Formula & Case & Theory & Result \\
\hline
the second transition state in the aqueous cleavage of the Si-Si bond of SiH2-Si on an edge of a ten-atom cage cut from silicon and capped with H, as on a (100) face (a cluster model of silicon) by F⁻ & 3 further explicit waters, etchant at 1 mol/L, direct path with no adduct; at this point: Si-O forms and H transfer & B3LYP-D4/C-PCM & Si-Si distance (bond to the leaving group) 4.289 Å; magnitude of the imaginary frequency 887 cm-1; Si-O distance (forming bond) 1.977 Å; angle between the forming bond and the bond to the leaving group 41 degrees \\
second transition state in the aqueous oxidation of the Si-Si bond of Si(OH)3-SiH3 (a cluster model of silicon) by HO2⁻ & 3 further explicit waters, etchant at 1 mol/L, multistep oxidation; at this point: Si-O forms, Si-Si breaks, O-O breaks and H transfer & B3LYP-D4/C-PCM & Si-Si distance (bond to the leaving group) 2.498 Å; magnitude of the imaginary frequency 400 cm-1 \\
third transition state in the aqueous cleavage of the Si-Si bond of SiF3-Si(SiH3)3 (a cluster model of silicon) by water & 3 further explicit waters, in pure water, associative path; at this point: 3 H transfers & B3LYP-D4/C-PCM & Si-Si distance (bond to the leaving group) 3.931 Å; magnitude of the imaginary frequency 244 cm-1 \\
transition state in the aqueous oxidation of the Si-Si bond of SiH3-SiH3 (a cluster model of silicon) by H2O2 with HF & 3 further explicit waters, etchant at 1 mol/L, its parts already together, one-step oxidation; at this point: 2 Si-O bonds form, Si-Si breaks, O-O breaks and 4 H transfers & B3LYP-D4/C-PCM & Si-Si distance (bond to the leaving group) 2.443 Å; magnitude of the imaginary frequency 543 cm-1; Si-O distance (forming bond) 1.818 Å; angle between the forming bond and the bond to the leaving group 73 degrees \\
first transition state in the aqueous oxidation of the Si-Si bond of Si(OH)F2-SiH3 (a cluster model of silicon) by HO2⁻ & 3 further explicit waters, etchant at 1 mol/L, multistep oxidation; at this point: Si-O forms and 2 H transfers & B3LYP-D4/C-PCM & Si-Si distance (bond to the leaving group) 2.331 Å; magnitude of the imaginary frequency 590 cm-1; Si-O distance (forming bond) 2.942 Å; angle between the forming bond and the bond to the leaving group 67 degrees \\
gaseous Si(SiMe3)F3 & name: trifluoro(trimethylsilyl)silane & ωB97X-D3(BJ) & Si-Si distance 2.326 Å; Si-F distance (center to ligand) 1.595 Å; F-Si-F angle (at the central atom) 106 degrees; F-Si-Si angle (at the central atom) 113 degrees \\
intermediate in the aqueous oxidation of the Si-Si bond of SiH2(SiH3)-SiH3 (a cluster model of silicon) by ClO⁻ & 3 further explicit waters, etchant at 1 mol/L, multistep oxidation; at this point: adduct & B3LYP-D4/C-PCM & Si-Si distance (bond to the leaving group) 2.345 Å; Si-O distance (new bond) 1.993 Å; angle between the new bond and the bond to the leaving group 94 degrees \\
second transition state in the aqueous oxidation of the Si-Si bond of SiH(OSiH3)(SiH3)-SiH3 (a cluster model of silicon's native oxide) by H2O2 & 3 further explicit waters, etchant at 1 mol/L, multistep oxidation; at this point: Si-O forms, Si-Si breaks, O-O breaks and 2 H transfers & B3LYP-D4/C-PCM & Si-Si distance (bond to the leaving group) 2.451 Å; magnitude of the imaginary frequency 474 cm-1 \\
intermediate in the aqueous oxidation of the Si-Si bond of SiH(OSiH3)2-SiH3 (a cluster model of silicon's native oxide) by peracetic acid & 3 further explicit waters, etchant at 1 mol/L, multistep oxidation; at this point: adduct & B3LYP-D4/C-PCM & Si-Si distance (bond to the leaving group) 2.363 Å \\
first transition state in the aqueous cleavage of the Si-Si bond of Si(SiH3)2F-SiH3 (a cluster model of silicon) by OH⁻ & 3 further explicit waters, etchant at 1 mol/L, associative path; at this point: Si-O forms and H transfer & B3LYP-D4/C-PCM & Si-Si distance (bond to the leaving group) 2.343 Å; magnitude of the imaginary frequency 190 cm-1; Si-O distance (forming bond) 2.324 Å; angle between the forming bond and the bond to the leaving group 79 degrees \\
transition state in the aqueous cleavage of the Si-Si bond of SiH3-SiH3 (a cluster model of silicon) by HF with acetic acid & 3 further explicit waters, etchant at 1 mol/L, its parts already together, direct path with no adduct; at this point: Si-F forms, Si-Si breaks and 4 H transfers & B3LYP-D4/C-PCM & Si-Si distance (bond to the leaving group) 3.306 Å; magnitude of the imaginary frequency 198 cm-1; Si-F distance (forming bond) 1.666 Å; angle between the forming bond and the bond to the leaving group 166 degrees \\
the first transition state in the aqueous cleavage of the Si-Si bond of SiH2-SiH2 in the ring SiH2(SiH2)3 (a cluster model of amorphous silicon) by OH⁻ & 3 further explicit waters, etchant at 1 mol/L, direct path with no adduct; at this point: Si-O forms and Si-Si breaks & B3LYP-D4/C-PCM & Si-Si distance (bond to the leaving group) 2.400 Å; magnitude of the imaginary frequency 89 cm-1; Si-O distance (forming bond) 2.686 Å; angle between the forming bond and the bond to the leaving group 171 degrees \\